First-principles data

otherwise H-terminated Si(110), band of the bend of SiH bonded to three Si (4 modes per cell) beside the reacting site before the step SiH3Cl(g) → SiH3* + Cl* (at two bonded surface atoms (bare Si and bare Si)), in-plane cell area of 1.3 nm²
functional: r2SCAN+rVV10
harmonic wave number of the lowest-energy mode in the band: 605 1/cm
harmonic frequency ω of the band's highest-frequency mode: 642 1/cm

bare Ir(111), band of the symmetric C-H stretch of CH3 bonded to Pt (2 modes per cell) at the reacting site after the step Pt(MeCp)Me3 → Pt(MeCp)Me2* + Me*, 1.0 nm² cell
functional: r2SCAN+rVV10
remark: such values missed their lab check in r2SCAN+rVV10; other bonds also changed, which the equation doesn't show; the product may have lower forms
harmonic wave number of the lowest-energy mode in the band: 2992 1/cm
harmonic frequency ω of the band's highest-frequency mode: 2998 1/cm